- a-InGaZnO4 (low density, 5.24 g/cc), In atom (bonded to 5 O; 2.36 Å from the defect) at an O vacancy (charge +2; the missing O was bonded to 1 In and 2 Zn; nearest metals Zn at 2.2 Å, In at 2.4 Å, Zn at 3.0 Å, Ga at 3.1 Å and Ga at 3.2 Å): r²SCAN (remark: not checked against measurements; a learned potential made the glass; without the cell's charged background, about 0.2 eV higher per unit of positive charge; with the core hole its sign may differ) initial-state In 1s binding-energy shift (relative to its element's mean in the defect-free film) 1.00 eV, initial-state In 1s binding-energy shift (relative to the same atom without the defect) 0.86 eV
- amorphous ternary oxide containing indium and gallium in a mole ratio of 3 to 1, In atom (bonded to 5 O; to 6 O without the defect; 3.92 Å from the defect) at interstitial H (charge -1; as a hydroxyl; nearest metals In at 2.6 Å, In at 2.6 Å, In at 2.7 Å, Ga at 2.8 Å and Ga at 2.9 Å): r²SCAN (remark: not checked against measurements; a learned potential made the glass; it may ionize in a larger cell; metals trap two of the electrons, and in HSE06 such forms are almost never as stable as charge +1; without the cell's charged background, about 0.2 eV higher per unit of positive charge; with the core hole its sign may differ) initial-state In 1s binding-energy shift (relative to its element's mean in the defect-free film) 0.12 eV, initial-state In 1s binding-energy shift (relative to the same atom without the defect) -0.01 eV
- amorphous form of In2O3, In atom (bonded to 5 O; 3.10 Å from the defect) at interstitial H (charge -1; as H on metal; nearest metals In at 1.9 Å, In at 2.0 Å, In at 2.9 Å, In at 3.1 Å and In at 3.1 Å): r²SCAN (remark: not checked against measurements; a learned potential made the glass; usually not the lowest form at this charge; without the cell's charged background, about 0.2 eV higher per unit of positive charge; with the core hole its sign may differ) initial-state In 1s binding-energy shift (relative to its element's mean in the defect-free film) 0.74 eV, initial-state In 1s binding-energy shift (relative to the same atom without the defect) 0.33 eV
- In-Ga-Zn oxide (amorphous, 4:1:1 metal atomic ratio), In atom (bonded to 5 O; to 6 O without the defect; 2.89 Å from the defect) at interstitial H (charge -1; as H on metal; nearest metals In at 1.8 Å, In at 2.5 Å, In at 2.9 Å, Zn at 3.3 Å and Zn at 3.5 Å): r²SCAN (remark: not checked against measurements; a learned potential made the glass; usually not the lowest form at this charge; includes a lasting rearrangement of the glass; without the cell's charged background, about 0.2 eV higher per unit of positive charge; with the core hole its sign may differ) initial-state In 1s binding-energy shift (relative to its element's mean in the defect-free film) -0.11 eV, initial-state In 1s binding-energy shift (relative to the same atom without the defect) 0.05 eV
- In-Ga-Zn oxide (amorphous, 10:1:1 metal atomic ratio), In atom (with a share of the trapped electrons; neighbours O at 2.13, 2.13 and 2.14 Å; nearest metal Zn at 2.92 Å; 2.63 Å from the defect) at an O vacancy holding one H (charge -1; as H on metal; the missing O was bonded to 4 In; nearest metals In at 2.2 Å, In at 2.4 Å, In at 2.5 Å, In at 2.6 Å and In at 2.6 Å): r²SCAN (remark: not checked against measurements; a learned potential made the glass; it may ionize in a larger cell; metals trap two of the electrons, and in HSE06 such forms are almost never as stable as charge +1; without the cell's charged background, about 0.2 eV higher per unit of positive charge; with the core hole its sign may differ) initial-state In 1s binding-energy shift (relative to its element's mean in the defect-free film) 0.45 eV, initial-state In 1s binding-energy shift (relative to the same atom without the defect) 0.48 eV
- In-Ga-Zn oxide (amorphous, 2:1:1 metal atomic ratio), In atom (bonded to 6 O; 3.92 Å from the defect) at an O vacancy holding one H (charge +1; as H on metal; the missing O was bonded to 3 In and 1 Ga; nearest metals In at 2.0 Å, Ga at 2.0 Å, In at 2.7 Å, In at 3.3 Å and Ga at 3.6 Å): r²SCAN (remark: not checked against measurements; a learned potential made the glass; without the cell's charged background, about 0.2 eV higher per unit of positive charge; with the core hole its sign may differ) initial-state In 1s binding-energy shift (relative to its element's mean in the defect-free film) -0.39 eV, initial-state In 1s binding-energy shift (relative to the same atom without the defect) -0.17 eV
- amorphous ternary oxide containing indium and zinc in a mole ratio of 1 to 2, In atom (with a share of the trapped electrons; neighbours O at 2.13, 2.25, 2.28 and 2.32 Å; nearest metal Zn at 2.62 Å; 4.24 Å from the defect) at interstitial H (charge -1; as a hydroxyl; nearest metals Zn at 2.5 Å, Zn at 2.5 Å, Zn at 2.6 Å, Zn at 2.6 Å and In at 2.7 Å): r²SCAN (remark: not checked against measurements; a learned potential made the glass; it may ionize in a larger cell; metals trap two of the electrons, and in HSE06 such forms are almost never as stable as charge +1; without the cell's charged background, about 0.2 eV higher per unit of positive charge; with the core hole its sign may differ) initial-state In 1s binding-energy shift (relative to its element's mean in the defect-free film) 0.24 eV, initial-state In 1s binding-energy shift (relative to the same atom without the defect) -0.01 eV